{"formula": "rock-salt NaF", "sg": "#225", "case": "+2% axial strain along [110] at fixed cross-section", "xc": "DFT-LDA", "strain-induced change in total energy [meV/atom]": 1.484, "σ (uniaxial, tension positive) [GPa]": 2.049}
{"formula": "Mo2SeS3", "case": "sheet, +1.6% biaxial strain in its plane", "xc": "GFN1-xTB (tight binding)", "strain-induced change in total energy [meV/atom]": 5.115, "average in-plane stress (tensile positive) [N/m]": 1.584}
{"formula": "ordered GaP0.25As0.75", "sg": "#7", "case": "(010) plane strained biaxially by +1%", "xc": "PET-OMat-S (machine-learned potential)", "strain-induced change in total energy [meV/atom]": 2.069, "mean in-plane stress σ∥ (positive = tensile) [GPa]": 1.392}
{"formula": "In2CS", "sg": "#156", "case": "(0001) plane strained biaxially by -1%", "xc": "DFT (PBEsol)", "strain-induced change in total energy [meV/atom]": 2.528, "mean in-plane stress σ∥ (positive = tensile) [GPa]": -1.895}
{"formula": "MnZnO2", "sg": "#26", "case": "biaxially strained by -3% in the (001) plane, cell otherwise fixed", "xc": "rigid-ion Morse (force field)", "strain-induced change in total energy [meV/atom]": 20.56, "mean in-plane stress σ∥ (positive = tensile) [GPa]": -9.257}
{"formula": "ScGaP2O8", "sg": "#81", "case": "(001) plane strained biaxially by -1%", "xc": "DFT (PBEsol)", "strain-induced change in total energy [meV/atom]": 0.250, "mean in-plane stress σ∥ (positive = tensile) [GPa]": -0.241}
{"formula": "ordered Sc0.5In0.5N", "sg": "#166", "case": "ε_[1-100] = +4.5%, uniaxial", "xc": "PET-MAD-S 1.6 (machine-learned potential)", "strain-induced change in total energy [meV/atom]": 22.05, "σ (uniaxial, tension positive) [GPa]": 12.60}
{"formula": "ordered Mg0.75Zn0.25O", "sg": "#65", "case": "ε_[010] = -0.8%, uniaxial", "xc": "PET-OMat-S (machine-learned potential)", "strain-induced change in total energy [meV/atom]": 0.372, "σ (uniaxial, tension positive) [GPa]": -1.511}
{"formula": "HfSi2O6", "sg": "#21", "case": "+1.5% [001]/[100] shear strain", "xc": "DFT (PBE)", "strain-induced change in total energy [meV/atom]": 0.236, "shear stress [GPa]": 0.291}
{"formula": "InGaAlP3", "sg": "#156", "case": "biaxially strained by +2% in the (0001) plane, cell otherwise fixed", "xc": "PET-OMat-S (machine-learned potential)", "strain-induced change in total energy [meV/atom]": 9.222, "mean in-plane stress σ∥ (positive = tensile) [GPa]": 3.123}
{"formula": "beta-Ge3N4", "sg": "#176", "case": "ε_[1-100] = +1%, uniaxial", "xc": "DFT (PBEsol)", "strain-induced change in total energy [meV/atom]": 0.763, "σ (uniaxial, tension positive) [GPa]": 2.128}
{"formula": "Ti4CN3", "sg": "#12", "case": "ε_[100] = +1.6%, uniaxial", "xc": "GFN1-xTB (tight binding)", "strain-induced change in total energy [meV/atom]": 2.297, "σ (uniaxial, tension positive) [GPa]": 4.673}
{"formula": "Hf4PtS8TeSe", "case": "2D sheet, both in-plane lattice constants changed by +1.5%", "xc": "PET-OMat-S (machine-learned potential)", "strain-induced change in total energy [meV/atom]": 3.708, "average in-plane stress (tensile positive) [N/m]": 1.019}
{"formula": "ordered Mg0.5Cd0.5S", "sg": "#156", "case": "ε_[11-20] = -2%, uniaxial", "xc": "CHGNet 0.3.0 (machine-learned potential)", "strain-induced change in total energy [meV/atom]": 0.726, "σ (uniaxial, tension positive) [GPa]": -0.465}
{"formula": "CdZn2S2Se", "sg": "P3m1", "case": "+1.2% biaxial strain in the (0001) plane", "xc": "Stillinger-Weber (force field)", "strain-induced change in total energy [meV/atom]": 2.735, "mean in-plane stress σ∥ (positive = tensile) [GPa]": 1.646}
{"formula": "Mn2FeCo", "sg": "Immm", "case": "+0.8% biaxial strain in the (001) plane", "xc": "PET-OMat-S (machine-learned potential)", "strain-induced change in total energy [meV/atom]": 1.282, "mean in-plane stress σ∥ (positive = tensile) [GPa]": 2.237}